Formula  Space group  System  Functional  Remark  Result
Cu2HgTe2  Pmmn  -  PBEsol  -  lowest optical phonon at the zone centre (negative if imaginary) 22.59 cm⁻¹
cubic Au1 Ga1 Zr1  F-43m, #216  uniaxial strain ∥ [001]: -0.75%  r2SCAN  -  calculated band gap 0.76 eV
Ca2MgO3  P-3m1  -  BEEF-vdW  -  volume 12.7 Å³ per atom
cubic F6 Mg1 Si1  Fm-3m, #225  -  PBEsol  doubtful  hole mass (harmonic mean over directions) 2.743 m_e